First-principles data

Compound, Space group, Method, Result
Hf3Pt5, P4/mmm, r2SCAN, DOS at E_F with SOC 0.39 per eV per atom; E_coh with spin-orbit coupling 6.62 eV per atom
Ba3In8Bi3, Immm, r2SCAN+rVV10, DOS at E_F with SOC 0.33 per eV per atom
Ba2RhAu3In4, P-4m2, r2SCAN, DOS at E_F with SOC 0.54 per eV per atom
TiNb2Te4Se2, R3m, r2SCAN+rVV10, DOS at E_F with SOC 0.47 per eV per atom
Ra3TiNb2O9, C2/m, r2SCAN+U, DOS at E_F with SOC 0.23 per eV per atom
MgZrRhPt, F-43m, r2SCAN, DOS at E_F with SOC 0.65 per eV per atom; E_coh with spin-orbit coupling 5.33 eV per atom
Pd4AuSn, C2/m, r2SCAN, DOS at E_F with SOC 0.39 per eV per atom
BiSb2As, R3m, r2SCAN+rVV10, DOS at E_F with SOC 0.18 per eV per atom
Ba3Au2P4, C2/m, r2SCAN+rVV10, DOS at E_F with SOC 0.35 per eV per atom
Ni2RhIr, Cm, r2SCAN, DOS at E_F with SOC 1.31 per eV per atom; E_coh with spin-orbit coupling 5.18 eV per atom
ZrIr2Si2, P4/nmm, r2SCAN, DOS at E_F with SOC 0.55 per eV per atom; E_coh with spin-orbit coupling 6.52 eV per atom
Ti4Pt2Ga5, P2/m, r2SCAN, DOS at E_F with SOC 0.34 per eV per atom
Nb4MoSb4, I4/m, r2SCAN, DOS at E_F with SOC 0.42 per eV per atom
La2VIr3Ge4, P-4m2, r2SCAN, DOS at E_F with SOC 0.59 per eV per atom
C32H16CuF12N8Sb2, P-1, r2SCAN+rVV10, DOS at E_F with SOC 0.11 per eV per atom
Ta4Mo2Ga3C3, C2/c, r2SCAN, DOS at E_F with SOC 0.41 per eV per atom
Pd3Bi, P63/mmc, r2SCAN, DOS at E_F with SOC 0.62 per eV per atom
CrRh6Ir2, C2/m, r2SCAN, DOS at E_F with SOC 1.08 per eV per atom; E_coh with spin-orbit coupling 5.38 eV per atom
Au2F, C2, r2SCAN, DOS at E_F with SOC 0.28 per eV per atom
Ir2NiGa, Fm-3m, r2SCAN, DOS at E_F with SOC 0.75 per eV per atom
Mg3Ir2Ga, Fd-3m, r2SCAN, DOS at E_F with SOC 0.34 per eV per atom
Sr2PdSn8, P4/mmm, r2SCAN, DOS at E_F with SOC 0.37 per eV per atom
Sr4PdAu, C2/c, r2SCAN+rVV10, DOS at E_F with SOC 0.71 per eV per atom
LaYAg2Pb2, P3m1, r2SCAN, DOS at E_F with SOC 0.12 per eV per atom